1. aluminium (Al) in Fm-3m, interstitial I (I<sub>i</sub>) diffusion, at rest I takes a site of Al and pushes that atom out, at the highest saddle for diffusion in three dimensions, I next to 6 Al, host Al displaced off the lattice sites: r2SCAN Bader charge on I -1.59 e, V<sub>Bader</sub>(I) 28.5 Å3
2. tantalum(III) nitride (TaN) in P-6m2, I at a vacancy trap on the Ta sublattice, I next to 6 N and 8 Ta: r2SCAN Bader charge on I 0.44 e, V<sub>Bader</sub>(I) 17.2 Å3